First-principles data

formula; space group; system; method; remark; result
wurtzite GaN; P63mc; S on N's site next to a vacancy of N, charge +1, spin 1/2, about C1 symmetry, nucleus: Ga with 4 N at 1.94 to 1.95 Å, 3.16 Å from the atom with the most spin; HSE; -; "e²qQ/h for ⁶⁹Ga 5.03 MHz; electric field gradient asymmetry parameter 0.57; Voronoi spin population of the atom 0.009 electrons; l = 0 projected spin population in the atom's PAW sphere 0.003 electrons; PAW-sphere p spin population of the atom 0.005 electrons; d-orbital spin population in the atom's PAW sphere 0.001 electrons"
single-layer h-BN (no substrate) with Cd_B next to V_N; -; -; r2SCAN+rVV10; -; stable defect charge q (E_F = midgap) 0.00 e
amorphous phase of In-Ga-Zn-O with 3:2:1 cation stoichiometry; -; "O atom (bonded to 2 In and 1 Ga; 2.78 Å from the defect) at interstitial H (charge +1; as a hydroxyl; nearest metals Zn at 2.4 Å, In at 2.5 Å, Zn at 2.5 Å, Ga at 2.6 Å and Zn at 2.7 Å)"; r²SCAN; "such values missed their lab check; a learned potential made the glass"; "¹⁷O quadrupolar coupling constant C_Q 5.15 MHz; quadrupolar asymmetry parameter η_Q 0.44"
m-HfO2; -; N_O-Zr_Hf associate, charge +2, spin 1/2, on the O site with 3 Hf at a mean 2.08 Å, about C1 symmetry, nucleus: O with 1 Zr at 2.07 Å and 2 Hf at 2.08 to 2.15 Å, 2.62 Å from the atom with the most spin; r2SCAN on HSE06 geometries; in a test radical the isotropic part was over 25% off the all-electron value; "Fermi contact hyperfine coupling a_iso of ¹⁷O -7.35 MHz; anisotropic part b of the ¹⁷O hyperfine interaction (A∥ = a_iso + 2b) -5.81 MHz"
bixbyite In2O3; Ia-3; Te on O's site, charge +1, spin 1/2, about C1 symmetry, nucleus: In with 5 O at 2.08 to 2.28 Å and 1 Te at 3.06 Å, 3.06 Å from the atom with the most spin; HSE; "this charge is never the stable one; the isotropic part lacks core polarization"; "smallest-magnitude principal value of the ¹¹⁵In hyperfine tensor 531 MHz; A(¹¹⁵In) principal value (second largest in magnitude) 533 MHz; principal ¹¹⁵In hyperfine coupling constant of largest magnitude 607 MHz"
metathesis reaction IrCl(CO)3 + SiH(CH3)3 → IrH(CO)3 + SiCl(CH3)3 in the gas phase; -; -; ωB97X-D3(BJ); -; "entropy of the singlet transition state for step 1 of 2 relative to the separated reactants at 298 K and 1 bar -187.8 J/(mol K); vibrational zero-point term in H(TS) − H(separated reactants) for elementary step 1 of 2 along the singlet route 3.5 kJ mol⁻¹"
β-Ga2O3; C2/m; Hf on Ga's site next to interstitial H, charge 0, on the Ga site with 6 O at 1.94 to 2.07 Å; r²SCAN; such values missed their lab check, which had only other elements; "initial-state contribution to the Ga 2p XPS binding-energy shift from the pristine crystal, averaged over 2 atoms 2.3 Å from the defect centre -0.11 eV; initial-state Ga 2p core-level binding energy shift relative to the pristine crystal for an atom 3.0 Å from the defect center 0.08 eV; initial-state Ga 2p core-level binding energy shift relative to the pristine crystal for an atom 3.5 Å from the defect center -0.14 eV; initial-state Ga 2p core-level binding energy shift relative to the pristine crystal for an atom 3.9 Å from the defect center -0.02 eV; initial-state Ga 2p core-level binding energy shift relative to the pristine crystal for an atom 4.2 Å from the defect center -0.17 eV"
MoSi2(110)/wz-ZnO(0001)/MoSi2(110) stack in short circuit; -; 8-cation-plane film, tetragonal MoSi2 coherently strained to the film, abrupt interfaces, single domain; HSE06 band edges on the r2SCAN+rVV10 line-up; "this method missed its lab check; the electrode is strained by up to 5.6%; carriers spilled into the film in r2SCAN+rVV10, so barriers and fields reflect a pinned band edge, not the interface"; "n-type SBH (polarization away from the interface) -0.31 eV; n-type Schottky barrier with polarisation pointing towards the interface 0.60 eV; Φ_p (P pointing away from the interface) 2.86 eV; hole Schottky barrier height with polarization pointing toward the interface 1.95 eV"
zb-AlN:Zn,Sn with Zn on 8.33% and Sn on 8.33% of cation sites; -; 0 GPa, Al40Zn4Sn4N48 quasirandom supercell, single configuration; DFT-LDA; not checked against measurements; a lattice parameter 4.402 Å
zinc-blende TeZn; -; V_Te, M_tot = 0 μ_B at q = +2, M_tot = 1 μ_B at q = +1; r²SCAN; "one charge is never the lowest (negative U); one vibration describes it poorly; such barriers missed their lab check, and real ones can be far lower"; "classical barrier for electron capture at charge state +2 (configuration-coordinate diagram) 0.00 eV; electron capture barrier from Marcus theory (initial charge state +2) 0.01 eV; hole capture barrier E_b (classical, CCD, initial charge state q = +1) 0.03 eV; Marcus barrier for hole capture in charge state +1 0.09 eV"
Ni; Fm-3m; open step along [11-2] on the (111) surface, unreconstructed, one layer high, from the vicinal (132) surface with terraces 4.9 Å wide; RPBE on rescaled PBEsol geometries; the same calculation in r2SCAN+rVV10 missed its lab check; "step energy per repeat unit along the edge 705 meV; formation energy per unit length of step edge 162.1 meV/Å"
α-cristobalite SiO2 (101) with silanol number α_OH = 4.9 nm⁻² (single silanols); -; "O atom (in a molecule with no bond to the surface; bonded to C and Si; accepting an H bond from O; one of 2 alike) of intact adsorbed SiHMe(OEt)2, coverage 0.61 × 10¹⁴ cm⁻²"; PBEsol ΔSCF on r2SCAN+rVV10 geometries; not checked against measurements; core-level O 1s binding-energy shift (relative to O bonded to C and Si in gaseous SiHMe(OEt)2) 0.54 eV
bare anatase TiO2(101); -; one impact of a neutral 25 eV Ar atom, incident along the normal, aimed at a point 0.1 Å from the highest Ti atom, on a line that passes 1.58 Å from O at the top and 0.10 Å from Ti 0.9 Å below the top, slab at 0 K, depths below the host's highest atom, negative above it; r2SCAN molecular dynamics; one trajectory, not a mean; "E_kin,slab(t = 1.2 fs) 0.00 eV; E_kin,slab(t = 7.1 fs) 0.00 eV; E_kin,slab(t = 13 fs) 0.00 eV; E_kin,slab(t = 18.9 fs) 0.07 eV; E_kin,slab(t = 26.3 fs) 1.69 eV; E_kin,slab(t = 29 fs) 4.93 eV"
bare (111)-oriented iridium surface; -; Ta atom (bonded to 4 N, and to Ir of the surface) of intact adsorbed Ta(NtBu)(NEt2)3, coverage 0.63 × 10¹⁴ cm⁻²; PBEsol ΔSCF on r2SCAN+rVV10 geometries; "its lab check passed, but had no case like this; its calibration, in a metal, may not carry over; less sure for a transition metal in a compound"; BE(Ta 4f7/2) relative to the Fermi edge with single-line experimental calibration 23.59 eV
Ge-I; -; Bi_Ge-Bi_Ge associate, lowest-energy structure taken separately for each charge; HSE; -; "lowest eigenvalue of the elastic dipole tensor in charge state 0 (positive for lattice expansion) 12.1 eV; intermediate eigenvalue of the elastic dipole tensor in charge state 0 (positive for lattice expansion) 15.1 eV; P_1 in the 0 charge state (elastic dipole principal values ordered P_1 ≥ P_2 ≥ P_3, positive for dilatation of the crystal) 15.1 eV"
gaseous La(NCO)3; -; name: tris(isocyanato)lanthanum; ωB97X-D3(BJ); -; zero-point energy E_ZP 1.043 eV
anionic HF2⁻ etching of the In-O bond of the In(OH)2(H2O)-OSn(OH)3 cluster (model of an In, Ga, Zn or Sn oxide, e.g. IGZO or ITO) in water; -; 3 additional explicit H₂O, etchant at 1 mol L⁻¹, path starting with binding of the new group at the metal center; ωB97M-V/SMD//B3LYP-D4; "this method missed its lab check; the change with temperature is unreliable; the metal has fewer neighbors than in many solids, so may react far more easily than its film; the metal may hold too few waters; ωB97M-V's barriers on metals are below measured ones; forms with a further bridge, which can be much lower, were left out"; "free energy of activation ΔG_act (80 °C, max. rise from reactants or any prior minimum) 54.2 kJ mol⁻¹; log10 k (Eyring, per bond, k in s⁻¹, 80 °C, 1 M etchant) 4.9"
SiH3(NMe2) adsorbed on bare Cu(110); -; coverage 0.93 per nm², intact; r2SCAN+rVV10; "this method missed its lab check; at best metastable, as a reacted form is lower in r2SCAN+rVV10"; binding energy to the surface (negative if bound) -1.72 eV
Mo(C6H6)2(ads) on Si-terminated t-MoSi2(112) (H precoverage = 4.8 nm⁻²); -; surface cell area 1.65 nm²; optB88-vdW//rev-vdW-DF2; the same calculation in rev-vdW-DF2 missed its lab check on clean surfaces; "ΔE_ads (negative for stable adsorption) -1.25 eV; change in E_ads with respect to the pristine surface (positive = less strongly bound) -0.10 eV"
Al2O3/Al0.25Ga0.75N(0001) with N_O near the interface; -; Ga-face (0001) Al0.25Ga0.75N/a-Al2O3 interface 1, site 4.7 Å into the Al2O3, bonded to 3 Al; HISS; "one site in one model; the same calculation in HSE06 missed its lab check"; ε(0/-1) − E_VBM, Al0.25Ga0.75N 1.93 eV
indium zinc oxide (amorphous, 1 In per 5 Zn); -; "Zn atom (bonded to 4 O; 3.08 Å from the defect) at interstitial H (charge +1; as a hydroxyl; nearest metals Zn at 2.2 Å, Zn at 2.4 Å, Zn at 2.5 Å, Zn at 2.6 Å and Zn at 3.0 Å)"; LAK on r2SCAN geometries; "such values missed their lab check; a learned potential made the glass; includes a lasting rearrangement of the glass"; ⁶⁷Zn quadrupolar coupling constant C_Q 23.5 MHz
conversion of adsorbed CH3CH2OH to adsorbed CH3CH2O plus adsorbed hydrogen on Ru(0001) covered beforehand by 1.3 DMPD per nm²; -; 1.59 nm² cell, dmpd: 2,4-dimethylpentadienyl; rev-vdW-DF2; "this method missed its lab check on clean surfaces' barriers; any barrier to entering the layer is left out"; transition-state energy relative to the gas-phase reactant -0.10 eV
zinc-blende GaP; F-43m; N_P-V_P associate, charge -1, atom: P with 4 Ga at 2.34 to 2.44 Å, 3.8 Å from the defect; PBEsol ΔSCF on r2SCAN geometries; "such values missed their lab check, which had only other elements; one k-point can split like atoms by about 0.3 eV"; binding-energy shift of the P 2p photoemission peak from its position in the defect-free material -0.46 eV
homogeneous gas-phase protolytic reaction between Ta(NH2)2Cl3 and NH3 producing Ta(NH2)3Cl2 and HCl; -; -; transition-state theory with Eckart tunneling on PBE0-D3(BJ)//ωB97X-D3(BJ); the same calculation in ωB97M-V missed its lab check on rates; "decadic logarithm of the reaction rate constant in cm³ per molecule per second at 100 °C in the high-pressure limit -18.1; decadic logarithm of the reaction rate constant in cm³ per molecule per second at 200 °C in the high-pressure limit -17.0; decadic logarithm of the reaction rate constant in cm³ per molecule per second at 300 °C in the high-pressure limit -16.3; decadic logarithm of the reaction rate constant in cm³ per molecule per second at 400 °C in the high-pressure limit -15.9"